1. triclinic SbI<sub>3</sub>Cl<sub>2</sub>F<sub>6</sub> [P-1]: PBE+D3(BJ) (remark: doubtful: the cell and its end members may not have kept one structure) energy of mixing ΔE<sub>mix</sub> (reference states: SbI<sub>3</sub>Cl<sub>8</sub> and SbI<sub>3</sub>F<sub>8</sub>, both in space group P-1) 31.70 meV/atom
2. tetragonal Pd<sub>5</sub>CdAs [P4/mmm], Pb-on-As substitution, 1/4 substitution: DFT-PBE (remark: doubtful) mean density of states in a window of roughly ±0.4 eV centred on E<sub>F</sub> 0.427 states/eV per atom